First-principles data

formula; space group; case; method; DOS within ~0.4 eV of EF [states/eV per atom]
Al2Ga2LaY; #164; neutral La-site vacancy (V_{La}), supercell of 24 atoms; HSEsol; 0.460